Computed values

HSE06 run on 4H-SiC (space group P63mc), Al on Si's site next to Cl on C's site, 4H polytype, charge +1, spin 1/2, on the hexagonal site of C and the hexagonal site of Si, about Cs symmetry, nucleus: Si with 4 C at 1.88 to 1.90 Å and 1 Si at 2.62 Å, 2.62 Å from the atom with the most spin, mean of 2 alike (remark: the isotropic part lacks core polarization) finished: smallest-magnitude principal value of the ²⁹Si hyperfine tensor = -24.7 MHz, intermediate-magnitude principal value of the ²⁹Si hyperfine tensor = -25.0 MHz, ²⁹Si principal hyperfine coupling constant of largest magnitude = -28.1 MHz